Calculated properties

With HSE, we obtain for Au2 Cs1 K2 P2 Rb1 (Pm, #6) (ε_biax = -1% in the (001) plane) (remark: without LO-TO splitting) a highest zone-center phonon of 307 cm-1.
With GGA-PBEsol, we obtain for Al1 As1 Ga3 N3 (Pm, #6) (in the In3AlN3As lattice) (remark: without LO-TO splitting) a highest zone-center phonon of 621 cm-1.
Calculations on Si1 Sn9 (R3m, #160) with GGA-PBEsol (remark: without LO-TO splitting) yield a highest zone-center phonon of 316 cm-1.
With r²SCAN, we obtain for As5 B2 Ga2 In1 (R3m, #160) (at 3 gigapascals) (remark: without LO-TO splitting) a highest zone-center phonon of 640 cm-1.
Calculations on SrMgGa3 (I-4m2) with r²SCAN (remark: without LO-TO splitting) yield a highest zone-center phonon of 251 cm-1.
Calculations on Pb3Zn3Te5Se (Cm) with r2SCAN+rVV10 (remark: without LO-TO splitting) yield a highest zone-center phonon of 244 cm-1.
Calculations on Al4 In1 P5 (Imm2, #44) (shear strain of +6.75% between the [100] and [001] directions) with GGA-PBEsol (remark: without LO-TO splitting) yield a highest zone-center phonon of 446 cm-1.
Calculations on C2 I1 N1 O1 (P-1, #2) with rVV10 (remark: without LO-TO splitting) yield a highest zone-center phonon of 2189 cm-1.
Calculations on Cu3 In3 Pd2 (P-62m, #189) (in the Pd2Au3In3 lattice) with r²SCAN (remark: without LO-TO splitting) yield a highest zone-center phonon of 153 cm-1.
Calculations on C1 Ge3 Si2 Sn1 Ta1 (Cm, #8) with HSE (remark: without LO-TO splitting) yield a highest zone-center phonon of 801 cm-1.
Calculations on Cs2 H6 In1 Na1 (Fm-3m, #225) (at 4.5 gigapascals) with PBEsol+D3(BJ)-ATM (remark: without LO-TO splitting) yield a highest zone-center phonon of 1499 cm-1.
With optB88-vdW, we obtain for L10 FePt (P4/mmm) (+3% uniaxial strain along [100]) (remark: without LO-TO splitting) a highest zone-center phonon of 221 cm-1.
With GGA-PBEsol, we obtain for Cd2 Mg1 Te5 Zn2 (R3m, #160) (remark: without LO-TO splitting) a highest zone-center phonon of 273 cm-1.
Calculations on W4S3Se5 (P3m1) with r2SCAN+D3(BJ) (remark: without LO-TO splitting) yield a highest zone-center phonon of 422 cm-1.
With MACE-MPA-0 (machine-learned potential), we obtain for Ag1 Au1 C2 Ir2 Lu4 (I4/mmm, #139) (shear strain of +1.12% between the [100] and [001] directions) (remark: without LO-TO splitting) a highest zone-center phonon of 905 cm-1.
With PET-OMAD-S (machine-learned potential), we obtain for Al1 As4 Ga2 In1 (Amm2, #38) (remark: without LO-TO splitting) a highest zone-center phonon of 338 cm-1.
With GGA-PBEsol, we obtain for B1 Fe1 (P-6m2, #187) (+2.25% (11-20) biaxial strain, out-of-plane dimension fixed) (remark: without LO-TO splitting) a highest zone-center phonon of 598 cm-1.
With r²SCAN, we obtain for fluorite-type BaBr2 (remark: without LO-TO splitting) a highest zone-center phonon of 105 cm-1.
With r²SCAN, we obtain for Ba1 O6 Sn1 W1 (P312, #149) (remark: without LO-TO splitting) a highest zone-center phonon of 781 cm-1.
Calculations on K1 Na1 S4 Sc1 Y1 (P2/m, #10) with r²SCAN (remark: without LO-TO splitting) yield a highest zone-center phonon of 307 cm-1.
Calculations on Au1 Pd4 (Immm, #71) (+1.5% (010) biaxial strain, out-of-plane dimension fixed) with PET-OMAD-S (machine-learned potential) (remark: without LO-TO splitting) yield a highest zone-center phonon of 194 cm-1.
Calculations on Hf2 N1 Ta1 Ti1 (P4/mmm, #123) with GGA-PBEsol (remark: without LO-TO splitting) yield a highest zone-center phonon of 604 cm-1.
With GGA-PBEsol, we obtain for In3 Na1 P2 Te2 (P-4m2, #115) (remark: without LO-TO splitting) a highest zone-center phonon of 304 cm-1.
Calculations on Bi1 Ga1 O6 W1 (P312, #149) with GGA-PBEsol (remark: without LO-TO splitting) yield a highest zone-center phonon of 777 cm-1.